Computed values

Crystal; Space group; Case; Theory; Remark; Result
TlBiTe₂; R3m; -; PET-OMat-S (machine-learned potential); without LO-TO splitting; highest-frequency Γ mode without LO–TO splitting 113 cm^-1
L10 AuCu; P4/mmm; +1% uniaxial strain parallel to [110]; GGA-PBEsol; without LO-TO splitting; highest-frequency Γ mode without LO–TO splitting 204 cm^-1
CaZr₂Ir₂; Fmmm; -; HSE; -; calculated band gap Eg 0.0 eV
Na2SiN2; C2/m; -; r²SCAN; -; electron band mass 0.27 m₀